DFT results

[r²SCAN+D3(BJ)-ATM] monoclinic aluminum orthoniobate, +2% biaxial strain in the (001) plane: mean electronic relative permittivity = 3.920, long-wavelength refractive index (mean over directions) = 1.980